Simulation summary

Crystal & Space group & System & Method & Remark & Formation energy E_f [eV] \\
\hline
Al2PAs & P3m1, no. 156 & neutral interstitial H, 48-atom supercell, referenced to the pure elements & r²SCAN+D4 & doubtful: it includes the strain energy of another functional's geometry & 2.21 \\
In4PSb3 & Pmm2, no. 25 & neutral antisite In on the P sublattice, 32-atom supercell, referenced to the pure elements & DFT-r2SCAN & doubtful: it includes the strain energy of another functional's geometry & 1.35 \\
InGaPSb & P3m1, no. 156 & neutral antisite In on the Sb sublattice, 36-atom supercell, referenced to the pure elements & DFT-PBEsol & doubtful: it includes the strain energy of another functional's geometry & 0.68 \\
Hf3ZrO8 & Amm2, no. 38 & neutral O vacancy (site 5 of 6), 24-atom supercell, referenced to the pure elements & SevenNet-l3i5 (machine-learned potential) & - & 6.33 \\
CrB-type NiB & - & neutral interstitial H, 24-atom supercell, B-rich conditions & PET-MAD-S 1.6 (machine-learned potential) & - & 1.48 \\
BiSc3Se2Te3S & - & neutral Te vacancy (next to 3 Sc) in a sheet, 20-atom cell, from the pure elements & DFT-PBE & - & 2.64 \\
PtSeTe & P3m1, no. 156 & neutral antisite Te on the Pt sublattice, 27-atom supercell, referenced to the pure elements & DFT-PBEsol & doubtful: it includes the strain energy of another functional's geometry & 1.43 \\
V6PtSi & Pm-3 & neutral Pt vacancy, 32-atom cell, from the pure elements & PET-OMat-S+D3(BJ) (machine-learned potential) & - & 4.98 \\
SnGe2SiO8 & P2, no. 3 & neutral Ge vacancy (site 2 of 2), 24-atom supercell, referenced to the pure elements & MACE-MPA-0 (machine-learned potential) & - & 10.27 \\
byströmite (MgSb2O6) & - & neutral Mg vacancy, 36-atom supercell, referenced to the pure elements & DFT-r2SCAN & - & 10.78 \\
Zr2CS MAX phase & - & neutral interstitial H, 32-atom supercell, referenced to the pure elements & r²SCAN+rVV10 & doubtful: it includes the strain energy of another functional's geometry & 1.19 \\
W2Se3Te & P-3m1, no. 164 & neutral Te vacancy, 36-atom supercell, referenced to the pure elements & PET-MAD-S 1.6 (machine-learned potential) & doubtful: it includes the strain energy of another functional's geometry & 1.98 \\
Lu2AlGaB8 & Amm2, no. 38 & neutral B vacancy (site 1 of 5), 24-atom supercell, referenced to the pure elements & MACE-MPA-0 (machine-learned potential) & - & 1.57 \\
Ga2Al3P5 & Imm2, no. 44 & neutral antisite Ga on the Al sublattice (site 2 of 2), 30-atom supercell, referenced to the pure elements & DFT-PBE & doubtful: it includes the strain energy of another functional's geometry & 0.41 \\
W2MoSi6 & Fmmm & neutral Si-on-W antisite, 27-atom cell, from the pure elements & optB88-vdW & doubtful: it includes the strain energy of another functional's geometry & 4.79 \\
rock salt CaTe & Fm-3m, no. 225 & neutral Ca self-interstitial, 32-atom supercell, Te-rich conditions & DFT-PBE & - & 6.47 \\
HfNBr & - & neutral Hf vacancy in a sheet, 24-atom supercell, referenced to the pure elements & SevenNet-l3i5 (machine-learned potential) & - & 9.90 \\
HfTaNbC3 & Imm2, no. 44 & neutral Ta vacancy, 30-atom supercell, referenced to the pure elements & MS2 & doubtful: it includes the strain energy of another functional's geometry & 5.66 \\
SnSi5Ge5C & Pm, no. 6 & neutral Ge self-interstitial, 24-atom supercell, referenced to the pure elements & DFT-r2SCAN & doubtful: it includes the strain energy of another functional's geometry & 1.23 \\
NbGe3 & Pm-3n, no. 223 & neutral Nb vacancy, 32-atom supercell, Nb-rich conditions & DFT-r2SCAN & - & 0.72 \\
Hf4CN2 & I-4m2, no. 119 & neutral Hf vacancy (5-fold site), 35-atom supercell, referenced to the pure elements & r²SCAN+rVV10 & doubtful: it includes the strain energy of another functional's geometry & 4.59 \\
Mg3SbBi & P3m1, no. 156 & neutral Bi self-interstitial, biaxially strained by -0.8% in the (0001) plane, supercell of 45 atoms, pure-element chemical potentials & MACE-MPA-0 (machine-learned potential) & - & 1.89 \\
LaFe4P12 & Im-3, no. 204 & neutral P vacancy, 34-atom supercell, referenced to the pure elements & PET-OMat-S (machine-learned potential) & - & 3.25 \\
Ti2NbVO8 & P1, no. 1 & neutral O vacancy (next to 2 Nb and 1 Ti), 36-atom supercell, referenced to the pure elements & DFT (LDA) & - & 5.73 \\